Computed values

## Cr at the (20$\bar{2}$1)[1$\bar{2}$10] symmetric tilt grain boundary of hcp Ru, A = 0.72 nm² per solute
r2SCAN meta-GGA results
remark: only its sign was checked against measurements; the host has moments that may be an artifact
Rice-Wang change in the work of separation per solute atom (negative if embrittling) (solute at its most stable site on either fracture surface): -0.25 eV
change in the work of separation per area (solute at its most stable site on either fracture surface): -0.06 J/m²